Calculated properties

When TiO(H3SiO4)2(OH)2²⁻ (aq) (square pyramidal, singlet, ligand bound by 2 O, protonated at O ×6; ligand, in any protonation state: silicate) is calculated with B3LYP-D4/C-PCM with 12 explicit outer waters, the mean length of the bonds between Ti and ligand O is 2.017 Å, the average Ti–O(oxo) bond length is 1.668 Å, the average Ti–O distance to the hydroxo ligands is 1.994 Å, the no. of H-bonds donated to outer H₂O is 3 and the number of H-bonds accepted from outer-shell waters is 8.